Simulation summary

PET-OMat-S (machine-learned potential) gives V2Mo2O7 [#12] (remark: doubtful: it relaxed to a cell whose proportions differ from the given one's by over 8%) a shear modulus (Hill average) of 34.73 GPa, a Young's modulus (Hill average) of 94.91 GPa, a Poisson's ratio (Hill average) of 0.366, a longitudinal speed of sound in a polycrystal of 6.074 km/s, a transverse speed of sound in a polycrystal of 2.788 km/s and an elastic Debye temperature of 390.8 K.
rSCAN predicts that V2Sb [#139] has a density of states within about 0.2 eV of the Fermi level of 0.947 states/eV per atom and a mean Fermi velocity of 3.353 10⁵ m/s.
DFT (r2SCAN) gives Sn2AsP [#38] a formation energy of -0.03 eV/atom.
HISS predicts that Sr2WTiO6 [#12] (-0.8% uniaxial deformation along [100]) has a computed band gap of 0.00 eV.
DFT-PBEsol gives HgSiSe [#156] (at p = 3 GPa) a change in volume of -5.469 %.
HSE06+D3(BJ) predicts that AgC4N3 [#46] has a computed band gap of 4.70 eV.
PBEsol+DMFT predicts that Ca2Fe2N3 [C2/m] has a largest lasting moment of a d shell in the paramagnet of 1.100 μB, a largest instantaneous moment of a d shell of 2.197 μB and a mass enhancement of the quasiparticles of 2.219.
LAK gives WMoRuCo [#25] (remark: doubtful: it includes the strain energy of another functional's geometry) a formation energy of 0.31 eV/atom.
DFT (r2SCAN) gives Au2CdSiS2Se2 [#42] a computed smallest direct gap of 0.309 eV.
CHGNet 0.3.0+D3(BJ) (machine-learned potential) gives HgGaCl4 [#2] (+2.4% uniaxial deformation along [100]) a volume of 27.1 Å³/atom.
DFT-PBEsol gives Ce2Ir3PdSi4 [#115] (at p = 10 GPa) (remark: doubtful: the average over energy may be far from the value at the Fermi level itself, and can even change the other way) a density of states within about 0.2 eV of the Fermi level of 0.937 states/eV per atom.
optB86b-vdW+U+SOC predicts that UNCl [P4/nmm] (+3% uniaxial strain along [001], other dimensions held) has a largest spin moment on one atom of 1.487 μB and a largest orbital moment on one atom, in size of 1.617 μB.
hybrid DFT (HSE06) gives CaTiSeO6 [#149] a computed band gap of 3.84 eV.
MACE-MPA-0 (machine-learned potential) predicts that Zr2AgAuCd4 [#38] has a lowest optical phonon at the zone centre (negative if imaginary) of 18.14 cm⁻¹.
HSE06+D3 gives In4Ga2Te3Se3 [#156] (under biaxial strain of +2.4% in the (0001) plane) a computed smallest direct gap of 0.528 eV, an energy relative to the unstrained cell of 8.566 meV/atom and a mean in-plane stress, positive in tension of 1.789 GPa.
SevenNet-0 (machine-learned potential) gives Ni4AgSn [#12] a formation energy of 0.02 eV/atom.
DFT-PBEsol predicts that La6SbBi5 [#12] (+0.75% uniaxial deformation along [100]) has a volume of 35.0 Å³/atom.
r2SCAN+SOC gives Mo3Au2 [#139] a volume of 16.3 Å³/atom.
HSE12s predicts that PbMg2Cl6 [#162] (shear strain of +3.38% between the [1-100] and [11-20] directions) has an onset of strong absorption (10 per μm) of 5.321 eV, a reflectance at 589 nm of 9.282 %, a refractive index at 589 nm of 1.876, an extinction coefficient at 589 nm of 0.000, a refractive index at 193 nm of 2.510 and an extinction coefficient at 193 nm of 0.880.
BLYP predicts that Cd3SbBr3 [#6] has a formation energy of -0.72 eV/atom.
PET-OMat-S (machine-learned potential) predicts that Ba2Cu6In [#164] has a shear modulus (Hill average) of 10.39 GPa, a Young's modulus (Hill average) of 29.06 GPa, an elastic constant C11 of 53.03 GPa, an elastic constant C12 of 48.09 GPa, an elastic constant C13 of 37.66 GPa and an elastic constant C33 of 77.91 GPa.
N12 gives AuCrTe2 [#8] (remark: not the ground state) a density of states within about 0.4 eV of the Fermi level of 0.399 states/eV per atom and a largest spin moment on one atom of 2.887 μB.
DFT-PBEsol gives Mn4VFeTi2N2 [#139] (remark: doubtful) a spin polarisation near the Fermi level of -28.46 %.
TASK predicts that AgHF2 [P63/mmc] has a mean electron effective mass of 0.65 m_e.